Simulation summary

Q: What does isotropic Eliashberg theory in PBEsol give for ZnRh$_{2}$B$_{2}$ (I4/mmm)?
A: The superconducting critical temperature T$_{c}$ from the isotropic Eliashberg equations is 0.0 K.